| compound | space group | system | theory | remark | result |
|---|---|---|---|---|---|
| BaNbP2O8 | P-3m1 | +2.25% shear strain between [0001] and [1-100] | PBEsol | doubtful: a missing or small moment may come from starting with too little spin, or none | electronic DOS in a window of about ±0.4 eV centered on the Fermi energy 0.361 states/eV per atom |
| orthorhombic In₄SiS₃ | Fmmm, orthorhombic | - | HSE06 | - | electronic DOS in a window of about ±0.4 eV centered on the Fermi energy 0.215 states/eV per atom |
| orthorhombic SrNb₂O₅ | Cmmm, orthorhombic | - | HISS | - | electronic DOS in a window of about ±0.4 eV centered on the Fermi energy 0.127 states/eV per atom |
| HfRuGe | Pnma | +1% biaxial strain in the (100) plane, other dimensions held | r2SCAN | - | electronic DOS in a window of about ±0.4 eV centered on the Fermi energy 0.339 states/eV per atom; total energy per atom referenced to zero strain 4.834 meV per atom; mean in-plane stress (negative in compression) 4.681 GPa |
| rhombohedral Ti₂MoCo₆Ni₃ | R3m, rhombohedral | - | LDA | - | electronic DOS in a window of about ±0.4 eV centered on the Fermi energy 1.023 states/eV per atom |
| CdGd3O | R-3m | -3% uniaxial strain along [0001], other dimensions held | PBEsol | doubtful: the average over energy may be far from the value at the Fermi level itself, and can even change the other way | electronic DOS in a window of about ±0.4 eV centered on the Fermi energy 1.012 states/eV per atom |
| Sn2Si4C3Ge3 | Pmm2 | -2% biaxial strain in the (010) plane | BEEF-vdW | - | electronic DOS in a window of about ±0.4 eV centered on the Fermi energy 0.069 states/eV per atom |
| monoclinic TaWS₂Se₂ | Pm, monoclinic | - | TASK | - | electronic DOS in a window of about ±0.4 eV centered on the Fermi energy 0.277 states/eV per atom |